compound; system; functional; remark; bond dissociation energy at 0 K [eV]
gas-phase dissociation NiCl2(NMe3) → NiCl(NMe3) + Cl; -; ωB97M-V//ωB97X-D3(BJ); "not checked against measurements; an electronic state is unsure"; 3.37
cleavage of the SiCl2(NH2)–NH2 bond in gas-phase SiCl2(NH2)2; -; CCSD(T)//ωB97X-D3(BJ); not checked against measurements; 4.78
the gas-phase dissociation AlMe(OMe)2 → Al(OMe)2 + CH3; -; r2SCAN-D4//ωB97X-D3(BJ); not checked against measurements; 3.31
the gas-phase dissociation MoHF2 → MoHF + F; -; CCSD(T)//ωB97X-D3(BJ); not checked against measurements; 5.37
gas-phase dissociation SnCl3(StBu) → SnCl2(StBu) + Cl; -; PBE0-D3(BJ)//ωB97X-D3(BJ); not checked against measurements; 3.53
O atom loss from gaseous Zr(O)H2 to form ZrH2; -; PBE0-D3(BJ)//ωB97X-D3(BJ); not checked against measurements; 7.67
the gas-phase dissociation AcOMe → CH3OC(O)CH2 + H; parent molecule: methyl acetate; PBE0-D3(BJ)//ωB97X-D3(BJ); not checked against measurements; 4.04
gas-phase dissociation Hf(NMe2)(OEt) → Hf(NMe2) + OEt; -; ωB97M-V//ωB97X-D3(BJ); "not checked against measurements; a structure keeps a stray imaginary mode"; 5.08
the gas-phase dissociation NEtMe2 → (CH3)2NCHCH3 + H; parent molecule: ethyldimethylamine; PBE0-D3(BJ)//ωB97X-D3(BJ); not checked against measurements; 3.68
gas-phase dissociation MeSO3H → SO2(OH) + CH3; parent molecule: methanesulfonic acid; ωB97M-V//ωB97X-D3(BJ); not checked against measurements; 3.31
gas-phase dissociation InMe(dmp) → InMe + dmp; dmp: 3-dimethylaminopropyl; ωB97M-V//ωB97X-D3(BJ); not checked against measurements; 1.55
gas-phase dissociation Nb(NtBu)Cl3 → NbCl3 + NtBu; -; B2GP-PLYP-D3(BJ)//ωB97X-D3(BJ); not checked against measurements; 6.13
gas-phase dissociation InMePh → InMe + Ph; -; r2SCAN-D4//ωB97X-D3(BJ); not checked against measurements; 1.48
gas-phase dissociation SbH2(OiPr) → SbH2 + OiPr; -; B2GP-PLYP-D3(BJ)//ωB97X-D3(BJ); not checked against measurements; 2.82
O atom loss from gaseous ScO(OH) to form Sc(OH); -; PBE0-D3(BJ)//ωB97X-D3(BJ); not checked against measurements; 6.61
F atom loss from gaseous GeHF2Cl to form GeHFCl; -; CCSD(T)//ωB97X-D3(BJ); not checked against measurements; 5.49